Computed values

ordered Cs0.75Rb0.25PbBr3 [Pm, monoclinic] was studied in r²SCAN+rVV10 (remark: doubtful: it includes the strain energy of another functional's geometry), where its excess enthalpy over a mechanical mixture of Pnma CsPbBr3 and Pnma RbPbBr3 equals 0.156 meV atom⁻¹.